Calculated properties

Crystal  Symmetry  Case  Method  Calculated band gap Eg [eV]
CH7N7O4  Pc, monoclinic  -  HSE06+D3  3.84
Co2 Fe1 Ni2 Pt1  Amm2, orthorhombic  Amm2 ordering, 57% unlike pairs  PBEsol+DMFT  0.00